Calculated properties

compound & space group & case & method & density of states within about 0.4 eV of the Fermi level [states/eV per atom] \\
\hline
AlRu$_{6}$Zr$_{5}$ & Immm, No. 71 & - & DFT-PBEsol & 0.300 \\
PdCo$_{8}$S$_{8}$ & I4/mmm, No. 139 & Ni$_\text{Co}$ defect, 1 in every 16 substituted & DFT-HSE06 & 0.353 \\
GaRu$_{3}$Sc$_{4}$ & R-3m, No. 166 & - & DFT-r2SCAN & 0.463 \\
Ga$_{2}$Ru$_{2}$YB & P4/mmm, No. 123 & neutral Ru$_\text{Ga}$ defect, 24-site supercell & WC & 0.497 \\